According to DFT (r2SCAN), Ag₅Cu in P4/mmm, no. 123 has a ΔEf of 0.04 eV/atom.

According to DFT (r2SCAN), Mo₃Sr₄O₁₀ in I4/mmm, no. 139 has a ΔEf of -2.68 eV/atom.

According to DFT (r2SCAN), O3-TiNaO₂ has a ΔEf of -2.70 eV/atom.

According to DFT (r2SCAN), Al2Ti7O15 in C2/m has a ΔEf of -3.26 eV/atom.

At the DFT (r2SCAN) level, MoZnN₂ in P6₃mc, no. 186 shows a ΔEf of -0.42 eV/atom.

According to r2SCAN+rVV10, TaCu₃Te₂Se₂ in Cmm2, no. 35 has a ΔEf of -0.43 eV/atom.

At the DFT (r2SCAN) level, TaGa₃Pb₃Si₂O₁₄ in P321, no. 150 shows a ΔEf of -2.31 eV/atom.

At the DFT (r2SCAN) level, Ga₃Mn₂ in I4/mmm, no. 139 shows a ΔEf of -0.12 eV/atom.

At the DFT (r2SCAN) level, Y2OsGa3 in P63/mmc shows a ΔEf of -0.66 eV/atom.

According to DFT (r2SCAN), CoFe₃B₄ in Pm, no. 6 has a ΔEf of -0.24 eV/atom.

At the DFT (r2SCAN) level, Cu2B2SeS3 in C2 shows a ΔEf of -0.37 eV/atom.

According to DFT (r2SCAN), irarsite (IrAsS) in P2₁3, no. 198 has a ΔEf of -0.70 eV/atom.